According to r2SCAN, single-layer GeSe with the SnS-type structure (biaxially strained by -1%, homogeneous polarization reversal with the lattice clamped) (remark: not checked against measurements; the gap closes away from the polar form, so it's sensitive to the k-mesh) has a switching barrier of 475.33 meV per 4-atom cell.